{"formula": "amorphous Ga-Zn oxide (Ga:Zn = 1:2)", "case": "O atom (bonded to 1 Ga and 2 Zn at 1.84 to 1.92 Å), defect-free, quenched sample 6", "xc": "r2SCAN with semicore states", "remark": "such values missed their lab check; a learned potential made the glass", "C_Q (e²qQ/h) of ¹⁷O [MHz]": 3.81}
{"formula": "amorphous In-Ga oxide (In:Ga = 1:5)", "case": "O atom (bonded to 1 In and 2 Ga at 1.82 to 2.14 Å) (the higher in coupling of 2 such), defect-free, quenched sample 4", "xc": "LAK on r2SCAN geometries", "remark": "such values missed their lab check; a learned potential made the glass", "C_Q (e²qQ/h) of ¹⁷O [MHz]": 5.87}
{"formula": "amorphous InGaZnO_x (In/Ga/Zn molar ratio 2/3/1)", "case": "O atom (bonded to 1 In and 2 Ga; 2.68 Å from the defect) at an O vacancy holding two H (charge 0; as two H on metals; the missing O was bonded to 1 In and 2 Ga; nearest metals Ga at 2.0 Å, In at 2.1 Å, Ga at 2.5 Å, In at 3.0 Å and Ga at 3.4 Å)", "xc": "HSE06 on r2SCAN geometries", "remark": "such values missed their lab check; a learned potential made the glass", "C_Q (e²qQ/h) of ¹⁷O [MHz]": 5.44}
{"formula": "amorphous In-Ga oxide (In:Ga = 1:2)", "case": "O atom (bonded to 1 In and 2 Ga; 2.97 Å from the defect) at interstitial H (charge -1; as a hydroxyl; nearest metals Ga at 2.4 Å, Ga at 2.5 Å, Ga at 2.8 Å, In at 2.9 Å and In at 3.2 Å)", "xc": "LAK on r2SCAN geometries", "remark": "such values missed their lab check; a learned potential made the glass; metals trap two of the electrons, and in HSE06 such forms are almost never as stable as charge +1; includes a lasting rearrangement of the glass", "C_Q (e²qQ/h) of ¹⁷O [MHz]": 4.31}
{"formula": "a-In-Ga-O (cation ratio In:Ga = 1:1)", "case": "O atom (bonded to 2 In and 2 Ga; to 1 In and 2 Ga without the defect; 3.49 Å from the defect) at an O vacancy (charge 0; the missing O was bonded to 1 In and 2 Ga; nearest metals In at 1.3 Å, Ga at 1.6 Å, In at 3.5 Å, Ga at 3.5 Å and Ga at 3.5 Å)", "xc": "DFT (r2SCAN)", "remark": "such values missed their lab check; a learned potential made the glass; includes a lasting rearrangement of the glass; the sign means little, as η is near 1", "C_Q (e²qQ/h) of ¹⁷O [MHz]": -2.76, "EFG asymmetry parameter η": 0.97}
{"formula": "a-Ga-Zn-O (cation ratio Ga:Zn = 5:1)", "case": "O atom (bonded to 3 Ga and 1 Zn; to 2 Ga and 1 Zn without the defect; 2.72 Å from the defect) at interstitial H (charge -1; as a hydroxyl; nearest metals Ga at 2.4 Å, Ga at 2.5 Å, Ga at 2.5 Å, Ga at 2.6 Å and Zn at 2.6 Å)", "xc": "DFT (r2SCAN)", "remark": "such values missed their lab check; a learned potential made the glass; metals trap two of the electrons; includes a lasting rearrangement of the glass; the sign means little, as η is near 1", "C_Q (e²qQ/h) of ¹⁷O [MHz]": 2.79, "EFG asymmetry parameter η": 0.99}
{"formula": "a-In-Zn-O (cation ratio In:Zn = 1:1)", "case": "O atom (bonded to 2 In and 2 Zn; 2.91 Å from the defect) at an O vacancy (charge +2; the missing O was bonded to 1 In and 2 Zn; nearest metals Zn at 2.1 Å, Zn at 2.1 Å, In at 2.5 Å, In at 3.4 Å and Zn at 3.5 Å)", "xc": "HSE06 on r2SCAN geometries", "remark": "such values missed their lab check; a learned potential made the glass", "C_Q (e²qQ/h) of ¹⁷O [MHz]": 2.11}
{"formula": "amorphous InGaZnO_x (In/Ga/Zn molar ratio 1/1/2)", "case": "O atom (bonded to 1 Ga and 3 Zn; 3.42 Å from the defect) at an O vacancy (charge +2; the missing O was bonded to 4 Zn; nearest metals Zn at 2.2 Å, Zn at 2.5 Å, Zn at 2.6 Å, Ga at 3.3 Å and Ga at 3.6 Å)", "xc": "DFT (r2SCAN)", "remark": "such values missed their lab check; a learned potential made the glass", "C_Q (e²qQ/h) of ¹⁷O [MHz]": 2.58, "EFG asymmetry parameter η": 0.86}
{"formula": "amorphous InGaZnO_x (In/Ga/Zn molar ratio 1/2/1)", "case": "O atom (bonded to 2 Ga and 1 Zn at 1.83 to 1.93 Å), pristine, quenched model 7", "xc": "LAK on r2SCAN geometries", "remark": "such values missed their lab check; a learned potential made the glass", "C_Q (e²qQ/h) of ¹⁷O [MHz]": 5.24}
{"formula": "a-Ga-Zn-O (cation ratio Ga:Zn = 1:1)", "case": "O atom (bonded to 2 Ga and 2 Zn at 1.89 to 2.11 Å), pristine, quenched model 7", "xc": "r2SCAN with semicore states", "remark": "such values missed their lab check; a learned potential made the glass", "C_Q (e²qQ/h) of ¹⁷O [MHz]": 2.63}
{"formula": "a-In-Zn-O (cation ratio In:Zn = 2:1)", "case": "O atom (bonded to 3 In; 2.59 Å from the defect) at an O vacancy holding two H (charge 0; as two H on metals; the missing O was bonded to 4 In; nearest metals In at 1.7 Å, In at 2.4 Å, In at 2.4 Å, In at 2.8 Å and Zn at 3.7 Å)", "xc": "HSE06 on r2SCAN geometries", "remark": "such values missed their lab check; a learned potential made the glass; includes a lasting rearrangement of the glass", "C_Q (e²qQ/h) of ¹⁷O [MHz]": 4.65}
{"formula": "a-In-Ga-O (cation ratio In:Ga = 2:1)", "case": "O atom (bonded to 2 In and 2 Ga; 3.46 Å from the defect) at an O vacancy (charge +2; the missing O was bonded to 4 In; nearest metals In at 2.3 Å, In at 2.3 Å, In at 2.5 Å, In at 2.7 Å and Ga at 3.8 Å)", "xc": "HSE06 on r2SCAN geometries", "remark": "such values missed their lab check; a learned potential made the glass", "C_Q (e²qQ/h) of ¹⁷O [MHz]": 3.56}